Calculations on KNaZn2Sb2 (space group P-3m1) with PET-OMAD-S+D3(BJ) (machine-learned potential) yield a volume of 25.6 Å3/atom. With SevenNet-0+D3(BJ) (machine-learned potential), we obtain for monoclinic BiSb3STe5 (space group Pm) (+2.4% uniaxial strain along [001]) an elastic strain energy of 1.516 meV per atom and an axial stress under uniaxial loading (tensile positive) of 0.620 GPa. Calculations on α-TiAu (+1.6% uniaxial strain along [001]) with HISS yield a minimum optical phonon frequency ω_min at the Γ point (imaginary modes negative) of 107.3 cm^-1. With MACE-MPA-0 (machine-learned potential), we obtain for VB2 (space group R-3m) a minimum optical phonon frequency ω_min at the Γ point (imaginary modes negative) of 242.3 cm^-1. With PET-OMAD-S (machine-learned potential), we obtain for orthorhombic ordered In0.25Ga0.75As (space group Pmm2) (-1% biaxial strain in the (010) plane) an elastic strain energy of 1.924 meV per atom and an average in-plane stress (σxx + σyy)/2 (tensile > 0) of -1.270 GPa. With EAM (force field), we obtain for monoclinic FePtNi10 (space group C2/m) (-1.6% uniaxial strain along [010]) (remark: without LO-TO splitting) a highest phonon wavenumber at q = 0 (without LO–TO splitting) of 318 cm^-1. With r2SCAN, we obtain for Ca2VO3 (space group Immm) (+0.8% uniaxial strain along [010]) a total magnetic moment per atom of 0.00 Bohr magnetons per atom. Calculations on monoclinic Ti2Ge2O7 (space group C2/m) with r2SCAN (remark: doubtful: it relaxed to a cell whose proportions differ from the given one's by over 8%) yield a minimum optical phonon frequency ω_min at the Γ point (imaginary modes negative) of -64.36 cm^-1. With AM05, we obtain for tetragonal Zn2GaPN4 (space group I-4) a volume of 10.6 Å3/atom. Calculations on orthorhombic Ca2CdO3 (space group Immm) with HSE06 (remark: doubtful: it includes the strain energy of another functional's geometry) yield a ΔHf of -2.08 eV/atom. Calculations on orthorhombic Ti3V2WRh3Ga3 (space group Imm2) with r²SCAN+D3(BJ) yield a DOS within ~0.4 eV of EF of 0.379 states/eV per atom, a spin polarization near the Fermi level of -46.01 %, a maximum site-projected spin moment of 2.484 Bohr magnetons and a mixing enthalpy with respect to F-43m TiVRhGa and F-43m TiWRhGa of -5.252 meV per atom. Calculations on cubic La6Ga2NO (space group Fm-3m) with r2SCAN (remark: doubtful) yield a DOS within ~0.2 eV of EF of 0.473 states/eV per atom.